When the reaction Mg* + 2 Cl* + 2 PF3(g) → Mg vacancy + MgCl2(PF3)2(g) at a top Mg atom (originally bonded to 5 Cl) on MgCl2(10-14) (1.56 nm² cell) is calculated with HSE06-D3(BJ)//r2SCAN+rVV10 (remark: not checked against measurements), the overall reaction energy per atom removed is 2.78 eV.
When the reaction Al(NMe2)2* + F* + Ga(NMe2)3(g) → Al(NMe2)3* + GaF(NMe2)2(g) at a top Al atom (originally bonded to 6 F) on six-coordinate site of α-AlF$_3$(01$\bar{1}$2) (cell area 1.92 nm²) is calculated with RPBE//r2SCAN+rVV10 (remark: not checked against measurements; a state may be metastable), the reaction energy of the ligand's uptake is -0.21 eV.
When the etch step (*Si)2(*SiF)SiF + F(g) → (*Si)(*SiF)SiF2 + *Si• (F• breaking the Si-Si back bond; biaxially strained by -2%) on Si(100) 2×1 with both atoms of every dimer bearing one F (cell area 1.14 nm²) is calculated with r2SCAN+rVV10 (remark: not checked against measurements; its electronic state is in doubt), the reaction energy (from the separated reactants to the product) is -3.74 eV and the reaction energy (from the separated reactants to the product, at the best site found) is -3.76 eV.
When an In atom (bonded to 4 O and 1 H; to 5 O without the defect; 1.96 Å from the defect) at an O vacancy holding one H (charge +1; as H on metal; the missing O was bonded to 2 In and 2 Zn; nearest metals Zn at 1.9 Å, In at 2.3 Å, Zn at 2.6 Å, In at 2.7 Å and Zn at 3.1 Å) in a-In-Zn-O (cation ratio In:Zn = 1:2) is calculated with DFT (r2SCAN) (remark: such values missed their lab check, which had only other elements; a learned potential made the glass; the sign means little, as η is near 1), the quadrupole coupling C_Q of ¹¹⁵In is 270 MHz and the field-gradient asymmetry η is 0.92.
We ran PBE0-D3(BJ) on r2SCAN+rVV10 geometries on one N2 molecule in amorphous MgSiO3 (remark: not checked against measurements; a learned potential made the glass) and found that its solution energy at the lowest site (from the free gas, negative if bound, median over 5 cells) is 0.28 eV.
When Ru solute atom at a CSL interface of Mo(110) and Ti(0001) (solute coverage 1 atom per 1.05 nm², 15:14 coincidence cell, 0.4° rotation, Ti strained 1.4% and -0.6%) is calculated with DFT (PBEsol) (remark: the same calculation in r2SCAN missed its lab check; an idealized interface, with no sites tried inside the Ti; the partner has distorted; may depend strongly on the coverage; a lower, rearranged form isn't counted), the Rice-Wang change in the work of separation per solute atom (negative if embrittling) (solute on the Mo fracture surface) is 2.04 eV.
When an O atom (bonded to 1 In, 1 Ga and 2 Zn; 2.66 Å from the defect) at an O vacancy holding one H (charge -1; as H on metal; the missing O was bonded to 2 In and 1 Ga; nearest metals In at 1.9 Å, Ga at 1.9 Å, In at 2.4 Å, Zn at 2.6 Å and Zn at 3.3 Å) in amorphous In-Ga-Zn-O (In:Ga:Zn = 2:1:3) is calculated with DFT (r2SCAN) (remark: such values missed their lab check; a learned potential made the glass; it may ionize in a larger cell; metals trap two of the electrons, and in HSE06 such forms are almost never as stable as charge +1), the quadrupole coupling C_Q of ¹⁷O is 2.25 MHz and the field-gradient asymmetry η is 0.64.
We ran binary-encounter-Bethe (BEB) theory on G0W0 levels//ωB97X-D3(BJ) on gaseous Rh(SiH3)(CO)2 (name: dicarbonyl(silyl)rhodium) (remark: not checked against measurements) and found that its peak total electron-impact ionization cross section is 17.5 Å² and its electron energy at the peak of the ionization cross section is 76 eV.